Computed values

F$_\text{O}$ in fluorite CeO$_{2}$ was studied in hybrid DFT (HSE06), where its nearest-neighbour distance d$_{NN}$ of F (neighbour: Ce), charge +1 equals 2.47 Å, its F displacement from the ideal lattice site, charge state +1 equals 0.00 Å, its nearest-neighbour distance d$_{NN}$ of F (neighbour: Ce), charge 0 equals 2.46 Å and its F displacement from the ideal lattice site, charge state 0 equals 0.03 Å. Al(NMe2)3 adsorbed on Si(100)-(2×1), with one H on each dimer atom (molecularly adsorbed at 0.85 per nm²) was studied in r²SCAN+rVV10 (remark: at best metastable, as a reacted form is lower in r2SCAN+rVV10), where its slab deformation energy equals 0.01 eV, its E$_{def}$(adsorbate) equals 0.05 eV, its E$_{int}$ between the deformed adsorbate and surface equals -0.67 eV and its nonlocal dispersion component of E$_{ads}$ equals -0.48 eV. The jump of one solute Ag atom into a neighboring Ir vacancy in Ir (space group Fm-3m) (2.72 Å jump with fractional vector 0, 0.5, 0.5) was studied in LAK + a wind-force scattering model (remark: the same calculation in r2SCAN missed its lab check; the calculated sign isn't robust; its sign is often wrong in transition metals), where its electron-wind coefficient K = Z*$_{wind}$ ρ for current along the jump (negative for a push along the electron flow) equals -1 micro-ohm cm. the reaction Ru(acac)3(g) + 9 O2(g) → Ru(s) + 9 CO2(g) + 6 CO(g) + 21/2 H2(g) (acac: acetylacetonate) was studied in optB88-vdW//rev-vdW-DF2 (remark: this method missed its lab check, putting depositions too far uphill), where its ΔE$_{rxn}$ (electronic) equals -26.71 eV, its Gibbs free energy of reaction at 200 °C and 1 bar partial pressure of each gas equals -38.71 eV, its Gibbs free energy of reaction at 300 °C and 1 bar partial pressure of each gas equals -40.75 eV and its Gibbs free energy of reaction at 400 °C and 1 bar partial pressure of each gas equals -42.81 eV. gaseous Pt(MeCp)⁻ (singlet, rearranged, anion of: (methylcyclopentadienyl)platinum) was studied in ωB97X-D3(BJ), where its Pt Hirshfeld charge equals -0.41 e. Ta$_{3}$Br$_{7}$ (space group Cmce) was studied in RPBE//rev-vdW-DF2 (remark: not checked against measurements), where its free energy of formation at 200 °C from solid tantalum and Br$_{2}$ gas at 1 bar, with harmonic phonons equals -0.537 eV per atom, its free energy of formation at 300 °C from solid tantalum and Br$_{2}$ gas at 1 bar, with harmonic phonons equals -0.478 eV per atom and its free energy of formation at 400 °C from solid tantalum and Br$_{2}$ gas at 1 bar, with harmonic phonons equals -0.420 eV per atom. Within r²SCAN ΔSCF on r²SCAN+rVV10 geometries, a surface O atom (bonded to Si, and to Hf of the adsorbate; 0.1 Å above the adsorbate-free surface's top heavy atom) beside reacted Hf(NEtMe)4 (turned into C12H34HfN4 (with H2 from the slab, on O)) on α-cristobalite SiO2(101) with 4.9 single silanols per nm² (coverage 0.61 per nm²) (remark: its lab check passed, but had no case like this; other products may be lower) is found to have an E$_{B}$(O 1s) (adsorbate-free surface E$_{vac}$ = 0, calibrated to one experimental line) of 536.96 eV, an O 1s BE shift from the substrate signal of -1.01 eV, an O 1s initial-state shift vs. the substrate line of -0.23 eV and a relaxation contribution to the O 1s chemical shift with respect to the substrate peak of -0.78 eV. CH3NCH2 adsorbed on Si-terminated PtSi(011) (axes b < a < c) was studied in rev-vdW-DF2, where its d(C_ads–Si_surf), shortest equals 1.96 Å, its d(N_ads–Si_surf), shortest equals 1.74 Å, its intra-adsorbate C–H bond length equals 1.10 Å and its maximum C-N bond length within the adsorbate equals 1.49 Å. Within collision-limit rate theory on PBE0-D3(BJ)//ωB97X-D3(BJ), the vapor-phase ligand redistribution RhCl(CO)$_{2}$ + Al(N(CH$_{3}$)$_{2}$)3 → Rh(N(CH$_{3}$)$_{2}$)(CO)$_{2}$ + Al(N(CH$_{3}$)$_{2}$)2Cl (remark: not checked against measurements; no saddle was found, and the real rate may be far lower; the pair may be trapped as a complex) is found to have a log10 of an upper bound on the high-pressure-limit rate coefficient in cm³ molecule⁻¹ s⁻¹ at 100 °C of -9.6, a log10 of an upper bound on the high-pressure-limit rate coefficient in cm³ molecule⁻¹ s⁻¹ at 200 °C of -9.6, a log10 of an upper bound on the high-pressure-limit rate coefficient in cm³ molecule⁻¹ s⁻¹ at 300 °C of -9.5 and a log10 of an upper bound on the high-pressure-limit rate coefficient in cm³ molecule⁻¹ s⁻¹ at 400 °C of -9.5. Within scalar-relativistic r²SCAN, the isolated neutral H–Sb diatomic system (lowest state found, φ defined by V(r) = (Z_1Z_2e²/4πε_0r)φ(r)) (remark: not checked against measurements) is found to have a screening function χ at an internuclear separation of 1.2 Å of 0.00245, a screening function χ at an internuclear separation of 1.3 Å of -0.000705 and a screening function χ at an internuclear separation of 1.4 Å of -0.00297. An I atom (bonded to Hf, and to Hf of the surface) of intact adsorbed HfI4 on amorphous HfO2 with 6.7 OH per nm² (coverage 0.84 per nm²) was studied in r²SCAN ΔSCF on r²SCAN+rVV10 geometries (remark: not checked against measurements; one small patch, and a learned potential made the glass), where its I 3d5/2 binding energy shift relative to I bonded to Hf in gas-phase HfI$_{4}$ equals -2.74 eV, its I 3d5/2 XPS shift due to initial-state effects, relative to Hf-bound I in HfI$_{4}$ vapor equals -1.70 eV and its final-state component ΔE$_{final}$ of the I 3d5/2 shift from I bonded to Hf in HfI$_{4}$ gas equals -1.04 eV. Ga$_\text{Nb}$ in zeta-Nb$_{2}$O$_{5}$ was studied in hybrid DFT (HSE06) (remark: a charge may not be stable; the host's gap is unsure), where its (0/−) acceptor level above the valence band equals 1.12 eV, its (0/−) acceptor level below the conduction band equals 3.05 eV, its (−/2−) double acceptor level above the valence band equals 1.32 eV and its (−/2−) double acceptor level below the conduction band equals 2.85 eV. the reaction cyclo[CH2CH2CH2CHCH2CH2CHCH]* → cod* + H* on Al-terminated θ-CuAl2(001) (cod: 1,5-cyclooctadiene) was studied in optB88-vdW//rev-vdW-DF2 (remark: the same calculation in rev-vdW-DF2 missed its lab check; the surface itself rearranges), where its intrinsic activation energy of the surface step, from the adsorbed reactant equals 1.12 eV. Within r²SCAN+rVV10//rev-vdW-DF2, the reaction Mo(C6H6)(CO)* → Mo(C6H6)* + CO* on Mo(110) precovered with 8.0 O per nm² (1.12 nm² cell) (remark: this method puts whole depositions too far uphill; the layer rearranges into a higher form than its reference, and a lower one may exist) is found to have a reaction energy for separately adsorbed reactants and products of 0.55 eV. Within ωB97M-V/SMD//B3LYP-D4, the first intermediate in the aqueous cleavage of the Si-N bond of Si(NH2)2(OH)-N(SiH3)2 (a cluster model of silicon nitride) by H3PO4 (3 further explicit waters, etchant at 1 mol/L, associative path; at this point: adduct) is found to have a Si–N(leaving group) Wiberg bond index of 0.70, a charge of the central Si in Knizia's intrinsic atomic orbital scheme of 1.75 e and a net atomic charge of the leaving N from IAO population analysis of -1.34 e. one V atom on free-standing pristine monolayer InSe was studied in rev-vdW-DF2 on r²SCAN+rVV10 geometries (remark: the same calculation in r2SCAN+rVV10 missed its lab check), where its adsorption energy at the most stable site, relative to the isolated atom (positive = bound) equals 2.96 eV. A Zn atom (bonded to 4 O and 1 H; to 5 O without the defect; 1.74 Å from the defect) at an O vacancy holding one H (charge -1; as H on metal; the missing O was bonded to 1 In, 1 Ga and 2 Zn; nearest metals Zn at 1.7 Å, Ga at 2.0 Å, Zn at 2.3 Å, In at 2.5 Å and Zn at 3.2 Å) in low-density a-InGaZnO$_{4}$ (ρ = 4.75 g/cm³) was studied in LAK on r²SCAN geometries (remark: such values missed their lab check; a learned potential made the glass; it may ionize in a larger cell; metals trap two of the electrons, and in HSE06 such forms are almost never as stable as charge +1), where its ⁶⁷Zn quadrupolar coupling constant C_Q equals 13.5 MHz. an unsupported 6-cation-layer Hf$_{0.5}$Zr$_{0.5}$O$_{2}$ ($\bar{1}$11) slab cleaved from the monoclinic P21/c phase (Hf and Zr in alternate planes, bare, doped with 2 Y for Hf and 1 O vacancy per 44 Å² cell, dopants in the outermost cation layer) was studied in r²SCAN+rVV10 (remark: not checked against measurements; the k-mesh can miss a band edge), where its ionization potential (IP) at the face nearest the dopants equals 5.71 eV, its ionization potential on the side away from the dopants equals 6.83 eV, its electron affinity of the surface near the dopants equals 1.79 eV, its electron affinity (E$_{vac}$ − E$_{C}$), far face equals 2.91 eV and its calculated energy gap (counting any surface states) equals 3.92 eV. Within PBE0-D3(BJ)/SMD//B3LYP-D4, the aqueous cleavage of the Si-O bond of Si(OH)3-OH by HF with H3PO4 (associative route in 1 M pre-associated etchant with 3 extra explicit solvent waters) (remark: this method missed its lab check; the change with temperature is unreliable) is found to have a per-bond log10 TST rate (rate in s⁻¹) for 1 M preassociated etchant at T = 80 °C of 2.5 and a per-bond log10 TST rate (rate in s⁻¹) for 1 M preassociated etchant at T = 160 °C of 2.5. substitutional F on the O site in amorphous Ga-Zn-O (Ga:Zn = 2:1) (at an O site with original bond lengths of 1.82 and 1.84 Å (Ga–O) and 1.95 Å (Zn–O), E$_{F}$ at the CBM, relative to ½F$_{2}$ and ½O$_{2}$) was studied in DFT (r2SCAN) (remark: a learned potential made the glass; not checked against measurements; one site in one model; includes a lasting rearrangement of the glass), where its defect formation energy, q = +1 equals -0.53 eV and its defect formation energy, q = -1 equals 0.64 eV. CH$_{2}$NH* dissociation to CH$_{2}$N* + H* on the Al$_{3}$Sc(111) surface exposing both Al and Sc was studied in harmonic transition-state theory on rev-vdW-DF2 (remark: this method missed its lab check on barriers), where its log10(k$_{f}$/s⁻¹) at 200 °C equals 0.1, its log10(k$_{f}$/s⁻¹) at 300 °C equals 2.4, its log10(k$_{f}$/s⁻¹) at 400 °C equals 4.0, its log10 of the site-normalized backward rate constant in s⁻¹ at unit coverages, 300 °C equals 1.3 and its base-10 logarithm of the reactive sticking coefficient at 300 °C equals 0.0. Within a mean-field microkinetic model on RPBE//rev-vdW-DF2 (worse than guessing on published processes), thermal ALD of IrAl on Al/Ir-terminated IrAl(110) from IrCp(CO)2, then Al(CH3)3, then H2 (doses: 10 Pa for 2 s then 100 Pa for 10 s then 100 Pa for 10 s, with 5 s purges) (remark: this model missed its lab check; the model has no sink for the precursor's carbon, so any that stays limits growth; self-limited growth, with solid C favoured) is found to have a net Al loading per cycle at T = 400 °C of 0.98 atoms/nm² and a net Ir loading per cycle at T = 400 °C of 0.97 atoms/nm². Within hybrid DFT (HSE06), kingstonite (Rh3S4) (space group C2/m) (r2SCAN structure, axes c < a < b) is found to have a mean Fermi velocity v$_{F}$ of 3.54 ×10⁵ m/s. Within harmonic transition-state theory on r²SCAN+rVV10//rev-vdW-DF2, splitting of chemisorbed CH$_{2}$OH into adsorbed CHOH and a hydrogen adatom on Al-terminated Al$_{3}$Ti(110) (remark: the same calculation in rev-vdW-DF2 missed its lab check on barriers) is found to have a log10(k$_{f}$/s⁻¹) at 200 °C of 3.0, a log10(k$_{f}$/s⁻¹) at 300 °C of 4.7, a log10(k$_{f}$/s⁻¹) at 400 °C of 5.9 and a log10 of the site-normalized backward rate constant in s⁻¹ at unit coverages, 300 °C of 10.2.